DFT results

Calculations on orthorhombic strontium yttrium palladium selenide (SrYPdSe3) (space group Cmcm, no. 63) with DFT-r2SCAN yield a plasma frequency of 1.91 eV, a rms Fermi velocity of 2.34 ×10⁵ m/s, a resistivity times mean free path of 34.0 ×10⁻¹⁶ Ω m², a lowest plasma frequency of 1.24 eV, a highest plasma frequency of 2.49 eV and a resistivity times mean free path along best axis of 20.1 ×10⁻¹⁶ Ω m².